## O3 precursor or reactant on an unpassivated monoclinic WO3(001) surface, 0.92 intact molecules per nm²
r²SCAN+rVV10 results
shortest interfacial O-W bond, adsorbate O to substrate W: 2.44 Å
largest O-O bond length change upon adsorption: 0.037 Å